Calculated properties

[DFT (LDA)] polar orthorhombic (Pca21) HfO2, (111) film at -2% biaxial strain, uniform polarization reversal through the tetragonal structure (remark: the same calculation in r2SCAN+rVV10 missed its lab check; real films switch at far lower fields): intrinsic switching field from the maximum slope of the energy path, forward = 16.5 MV/cm, intrinsic Ec from the steepest slope of the path (backward) = 16.4 MV/cm
[rev-vdW-DF2] cyclo[C(CH2CH3)CHCH(O)CHCH] adsorbed on Ru(10-11) (remark: this method missed its lab check): formation energy w.r.t. CH₄(g) + H₂O(g) + H₂(g) = 4.75 eV
[DFT-PBEsol] carbon (Fd-3m, No. 227), P = 4 GPa, hydrostatic and constant: a = 3.544 Å; vs measured: C (diamond, Fd-3m) at ambient pressure: a = 3.56 Å (298 K)
[LAK on r²SCAN geometries] amorphous Ga-Zn oxide (Ga:Zn = 5:1), Ga atom (neighbours O at 1.87, 1.93, 1.97 and 2.01 Å; nearest metal Ga at 2.96 Å; 1.94 Å from the defect) with the most spin in its sphere at an O vacancy (charge +1; the missing O was bonded to 3 Ga; nearest metals Ga at 1.9 Å, Ga at 2.1 Å, Ga at 2.2 Å, Zn at 2.9 Å and Ga at 3.0 Å) (remark: a learned potential made the glass; it may ionize in a larger cell; this form is never the stable one in HSE06): atomic s spin population ρs in the PAW sphere = 0.094 electrons, atomic p spin population (PAW sphere) = 0.054 electrons, d-orbital spin population in the atom's PAW sphere = 0.007 electrons
[PBE0-D3(BJ)//ωB97X-D3(BJ)] reactant complex (RC) for gas-phase formation of MoH(OSi(OH)(OSiH₃)₂)(CO)₅ from Mo(CO)₅ and Si(OH)₂(OSiH₃)₂, singlet; second reactant: a molecular model of a geminal silanol; surface modeled: silica (remark: not checked against measurements): 298 K enthalpy referenced to the isolated reactants = -91.5 kJ/mol
[optB88-vdW//rev-vdW-DF2] reaction Si3H8* → SiH3SiH2SiH2* + H* on Si-terminated ZrSi2(021) (axes c < a < b) (remark: the same calculation in rev-vdW-DF2 missed its lab check; a pose with a barely broken bond is lower): forward activation barrier from the adsorbed reactant = 0.25 eV
[r²SCAN + Kubo-Greenwood on PBEsol geometries] molybdenum (Im-3m, No. 229), randomly distributed substitutional Al on Mo sites, N_defects/N_sites = 12.0/100, static ions, directional average (remark: not checked against measurements): residual electrical resistivity = 80.7 uOhm cm, residual resistivity per unit defect concentration = 6.7 μΩ cm per % of sites
[transition-state theory on r²SCAN+rVV10] clean TiN(100), reaction C5H13O2Si* + H2 → C5H14O2Si + H* at a full inhibitor layer of trimethoxy(propyl)silane (bound by Si(nPr)(OMe)3 → SiC5H13O2* + CH3O*; 1.7 per nm²), 1.78 nm² slab cell, gas phase at 10 Pa (remark: this method missed its lab check on layers' densities and losses; a higher saddle may lie on the way): log10 of the fraction of impinging molecules that react at 250 °C = -17.1